formula, symmetry, case, functional, remark, result
a Si dangling bond (backed by two Si and one O) near the interface of HfO2 on Si(001), -, "0.4 Å into the Si from interface 1, the upper (001) face of Si against HfO2, total charge 0, reaction: Si• + H2 → Si-H + H", HSE06, one path at one site in one model; an end point may not be fully relaxed; this method missed its lab check, reaction energy from separated reactants to separated products 0.93 eV
gas-phase protolysis Sb(N(CH₃)₂)3 + HCl → Sb(N(CH₃)₂)2Cl + HN(CH₃)₂, -, -, ωB97X-D3(BJ), -, Sb-Cl distance (new bond in the first product) 2.39 Å; Sb-Cl Mayer bond order (new bond in the first product) 0.91; Hirshfeld charge on the Sb in the first product 0.47 e; H-N distance (new bond in the second product) 1.01 Å; H-N Mayer bond order (new bond in the second product) 0.98
decomposition of Al(CH₃)₃* to Al(CH₃)₂* + CH₃* on F-covered Al/Ir-terminated IrAl(110) at 9.8 F/nm², -, supercell area of 1.02 nm², harmonic transition-state theory on r2SCAN+rVV10//rev-vdW-DF2, "the same calculation in rev-vdW-DF2 missed its lab check on clean surfaces' barriers; the surface itself rearranges; an adsorbed state may be short-lived; the layer rearranges into a higher form than its reference, and a lower one may exist; the layer has a lower arrangement that the search missed; the search may have missed a lower arrangement of the layer; may include a further rebuilding of the surface; an earlier saddle may be higher", "log10 of the backward rate constant in s⁻¹ (300 °C, per site at unit coverages) 6.4"
LiF(100), -, "ligand transfer F* + CH3COCl → Cl* + CH3COF, which hands Cl to a top Li atom (originally bonded to 5 F), 1.18 nm² cell", HSE06-D3(BJ)//r2SCAN+rVV10, not checked against measurements, "adsorption energy before reaction (negative if bound) -0.50 eV; reaction energy (from the separated reactants to the separated products) -0.06 eV; reaction energy (from the separated reactants to the adsorbed products, before desorption) -0.56 eV; desorption energy of the gaseous product 0.50 eV"
the aqueous cleavage of the Ta-O bond of TaO(OH)2-OTaO(OH)2 (a cluster model of Ta2O5) by acid hydrolysis with H3O⁺, -, "3 further explicit waters, etchant at 1 mol/L, hydrolysis", r2SCAN-D4/SMD//B3LYP-D4, "this method missed its lab check; the change with temperature is unreliable; the metal has fewer neighbors than in many solids, so may react far more easily than its film; the metal may hold too few waters; ωB97M-V's barriers on metals are below measured ones; forms with a further bridge, which can be much lower, were left out", "log10 of the Eyring rate per bond in s⁻¹ (80 °C, 1 mol/L of etchant) 2.6; log10 of the Eyring rate per bond in s⁻¹ (160 °C, 1 mol/L of etchant) 4.4"
one Ag atom replacing one Al atom 2.9 Å under the Al-terminated (100) face of NiAl, -, -, rev-vdW-DF2, this method missed its lab check on pure metals, "segregation energy (from the like site 5.7 Å deep, negative if this site is favored) -0.41 eV"
solid C4H14B2Cl6N2Si2 (SMILES C[Si](C)(Cl)[NH+]1[B-](Cl)(Cl)[NH+]([Si](C)(C)Cl)[B-]1(Cl)Cl), -, "crystal type: molecular, space group: Pbca, formula units per cell: 4", PBE0-D4//rev-vdW-DF2, the same calculation in rev-vdW-DF2 missed its lab check on differences between like compounds, static sublimation energy (no vibrations) 111.1 kJ/mol; sublimation enthalpy at 298 K 107.5 kJ/mol; D4 dispersion part of the static sublimation energy 111.8 kJ/mol
a Si vacancy near the interface of SiO2 on 4H-SiC(1-100), -, "3.8 Å into the 4H-SiC from interface 2, at a site bonded to 4 C", HSE06, one site in one model; the defect moves or rebonds away from this site, "net spin moment (charge state +1) 1 μB; shortest distance across the vacancy, C-C (charge state +1) 1.56 Å; largest Hirshfeld spin of one atom, on C (charge state +1) 0.47 μB"
N₂H₄ adsorbed on a (111) rhodium surface already carrying 1.9 ethylcyclopentadienyl ligands per square nanometer, -, supercell area of 1.57 nm², RPBE//rev-vdW-DF2, the same calculation in rev-vdW-DF2 missed its lab check on clean surfaces, adsorption energy (negative if bound) -0.60 eV
"the aqueous cleavage of the Sn-O bond of Sn(OH)3-OGa(OH)2(H2O) (a cluster model of an oxide of In, Ga, Zn or Sn, such as IGZO or ITO) by HF2⁻", -, "3 further explicit waters, etchant at 1 mol/L, a path on which the metal first binds the new group", PBE0-D3(BJ)/SMD//B3LYP-D4, "this method missed its lab check; the metal has fewer neighbors than in many solids, so may react far more easily than its film; the metal may hold too few waters; ωB97M-V's barriers on metals are below measured ones; forms with a further bridge, which can be much lower, were left out", "Gibbs energy barrier at 25 °C (largest rise from the reactants or any minimum reached first) 33.4 kJ/mol; log10 of the Eyring rate per bond in s⁻¹ (25 °C, 1 mol/L of etchant) 6.9"
amorphous SiO2 with 4.1 OH per nm², -, "etch step (*O)3SiF + HF(g) → (*O)2SiF2 + *OH (HF breaking the Si-O back bond), at a site where one Si atom starts bonded to F at 1.59, O at 1.60, O at 1.63, O at 1.63 Å, 1.45 nm² cell", transition-state theory on ωB97M-V//r2SCAN+rVV10, "r2SCAN+rVV10 missed its lab check on barriers; one patch of a glass that a learned potential made; one site of one small amorphous model; the reference surface relaxed to a lower form; the surface is metastable, as it has a lower form", "log10 of the rate constant of crossing the barrier in s⁻¹ (from the adsorbed state, 25 °C) -8.6; log10 of the rate constant of crossing the barrier in s⁻¹ (from the adsorbed state, 250 °C) 0.4; log10 of the rate constant of crossing the barrier in s⁻¹ (from the adsorbed state, 600 °C) 5.3"
GaInO₄Zn, -, "O recoil, layered, Ga/Zn-ordered, axes b < a < c, PKA bonded to 1 Ga and 3 In, 182-atom supercell, 0 K, recoil ~3° off [1̄00], 28° from the closest bond direction, impact parameter 1.1 Å to the In atom 2.0 Å ahead", r2SCAN molecular dynamics, "this method missed its lab check in oxides; may be off, as a trajectory didn't conserve energy well; may depend on the k-points and the cell's size; from the kinematics of one head-on collision with a free atom", minimum Xe ion energy to give the threshold recoil (for any lasting damage) 55.8 eV; minimum electron energy to give the threshold recoil (for any lasting damage) 139 keV
shorted FeCAP made of (001)-oriented Pca21 Hf₀.₅Zr₀.₅O₂ and Mo(110) electrodes, -, "8 cation planes thick, ordered alloy, bcc Mo strained to fit the film, abrupt single-domain model, polarization counted from cubic fluorite, with 1/6 O added for each outermost cation at its top interface, at the top electrode", PBEsol with a finer k-mesh on r2SCAN+rVV10 geometries, the same calculation in r2SCAN+rVV10 missed its lab check; includes any change in the interface's bonding, change in the electron barrier on polarization switching (pointing away from the electrode minus toward it) -0.23 eV
"aqueous oxidation of the Si-Ge bond of SiH2-Ge on an edge of a ten-atom cage cut from silicon and capped with H, as on a (100) face, with Si elsewhere (a cluster model of SiGe) by peracetic acid", -, "concerted oxidation with 3 additional explicit waters, etchant concentration 1 mol L⁻¹", ωB97M-V/C-PCM//B3LYP-D4, this method missed its lab check, Gibbs energy of the reactant complex relative to the separated reactants (25 °C) 33.9 kJ/mol; Gibbs energy of the product complex relative to the separated reactants (25 °C) -369.6 kJ/mol
B-Nb₂O₅, -, "selenium atom occupying an oxygen lattice site, site 8f (2 × Nb, mean bond length 1.94 Å)", DD-RSH-CAM, an unsure finite-size correction, transition level above valence band (+6/+4) 3.13 eV; transition level below conduction band (+6/+4) 1.68 eV
wurtzite OZn, -, "complex formed by a zinc vacancy and hydrogen in an interstitial position, overall spin moment 2 μB when the defect charge is +1, 1 μB when it is 0", HSE06, such values missed their lab check, "effective phonon energy (charge +1, along the +1/0 configuration coordinate) 22 meV; relaxation energy (charge 0, from the geometry of charge +1) 0.76 eV; Huang Rhys factor (charge 0, from the geometry of charge +1) 24; effective phonon energy (charge 0, along the +1/0 configuration coordinate) 26 meV"
rhombohedral AlLaO₃, R3̄c, "rhenium atom occupying an aluminum lattice site, each chemical potential set to the energy per atom of the pure element", HSE06, a hybrid suits this metal reservoir poorly; not checked against measurements, formation energy with Fermi level at valence band top (charge 0) 6.92 eV; formation energy with Fermi level at valence band top (charge -1) 11.66 eV; formation energy with Fermi level at valence band top (charge -2) 16.68 eV
a-GaZnO (Ga:Zn = 1:1), -, "Zn atom (bonded to 4 O; 2.35 Å from the defect) at interstitial H (charge -1; as H on metal; nearest metals Zn at 1.7 Å, Zn at 1.8 Å, Zn at 2.3 Å, Zn at 2.4 Å and Zn at 2.7 Å)", r2SCAN, "not checked against measurements; a learned potential made the glass; usually not the lowest form at this charge; includes a lasting rearrangement of the glass; without the cell's charged background, about 0.2 eV higher per unit of positive charge; with the core hole its sign may differ", initial-state Zn 1s binding-energy shift (relative to its element's mean in the defect-free film) 0.17 eV; initial-state Zn 1s binding-energy shift (relative to the same atom without the defect) 0.27 eV
C on S's site beside C on S's site across the layer in free-standing monolayer 2H-WS2, -, -, r2SCAN+rVV10, such values missed their lab check, transition level above valence band (+1/0) -0.23 eV; transition level below conduction band (+1/0) 2.20 eV; transition level relative to the vacuum level (+1/0) -6.18 eV; transition level above valence band (0/-1) 0.95 eV; transition level below conduction band (0/-1) 1.02 eV; transition level relative to the vacuum level (0/-1) -5.00 eV
CH₃Br* → CH₃* + Br* on the Sc/Si-terminated ScSi(010) surface (lattice constants c < a < b), -, -, harmonic transition-state theory on RPBE//rev-vdW-DF2, -, "log10 of the backward rate constant in s⁻¹ (300 °C, per site at unit coverages) -9.8; log10 of the reaction probability per collision from the gas (300 °C) -0.7"
SiH₂I₂* on Si-terminated CoSi₂(111) at a preadsorbed EtCp coverage of 3.4 nm⁻², -, supercell area of 1.49 nm², optB88-vdW//rev-vdW-DF2, the same calculation in rev-vdW-DF2 missed its lab check on clean surfaces; the layer has a lower arrangement that the search missed; the clean surface's cell may differ in width, change in adsorption energy from the clean surface (positive if weaker) -0.03 eV
Pd(111) with adsorbed SiF₄ and no other surface species or termination layer, -, 0.95 intact molecules per nm², vdW-DF2, the same calculation in r2SCAN+rVV10 missed its lab check, adsorption energy (negative if bound) -0.24 eV
SiHCl2 adsorbed on Ni/Si-terminated NiSi(111) precovered with 7.8 Ni per nm², -, 1.16 nm² cell, optB88-vdW//rev-vdW-DF2, the same calculation in rev-vdW-DF2 missed its lab check on clean surfaces; an adsorbed state may be short-lived, "formation energy (against HCl(g), SiH4(g) and H2(g)) -3.47 eV; change in adsorption energy from the clean surface (positive if weaker) -0.71 eV"
"zinc cluster containing 5 atoms, supported on cobalt(0001)", -, most stable structure that is 3D or stands on the surface, RPBE, -, shortest Zn-Zn distance within the cluster 2.59 Å; shortest distance to a surface Co atom 2.49 Å; net Bader charge on the cluster 0.43 e; net Hirshfeld spin moment on the cluster 0.0 μB; adhesion energy against the free cluster frozen in this shape (positive if bound) 4.86 eV